Calculated properties

Q: What does DFT-PBEsol give for monoclinic ordered PtSi0.25Ge0.75 (No. 6)?
A: The density of states within about 0.4 eV of the Fermi level is 0.270 states/eV per atom.